DFT results

Crystal & System & Method & Remark & Result \\
\hline
freestanding (011)-oriented ZrO$_{2}$ thin film 8 cation layers thick, cut from the ferroelectric orthorhombic Pca2_1 phase & top and bottom surfaces each with 3 adsorbed NH$_{3}$ per 38 Å² cell, polar direction c & PBEsol on r2SCAN+rVV10 geometries & not checked against measurements; includes the effect of the field from its faces' net charge; the bare film is only metastable; it may have no barrier to the lower form; only metastable & binding energy per adsorbed NH$_{3}$ relative to the pristine film (negative for favorable binding) -0.935 eV \\
freestanding (101)-oriented Hf$_{0.5}$Zr$_{0.5}$O$_{2}$ thin film 8 cation layers thick, cut from the ferroelectric orthorhombic Pca2_1 phase & 3 HF adsorbed for every 37 Å² of each face, alternately stacked Hf and Zr planes, polar direction parallel to c & one-shot HSE06 on r2SCAN+rVV10 orbitals and geometries & not checked against measurements; includes the effect of the field from its faces' net charge; the bare film is only metastable; it may have no barrier to the lower form; only metastable & binding energy per adsorbed HF relative to the pristine film (negative for favorable binding) -1.883 eV \\
freestanding (101)-oriented HfO$_{2}$ thin film 8 cation layers thick, cut from the ferroelectric orthorhombic Pca2_1 phase & polar c axis, 1 O replaced by N on the positive surface and 1 by F on the negative surface per 36 Å² cell & PBEsol on r2SCAN+rVV10 geometries & not checked against measurements; the bare film is only metastable & energy change from the bare film (per pair of charges put on the faces, taking up HF and NH3 and giving off H2O, negative if favorable) -0.537 eV \\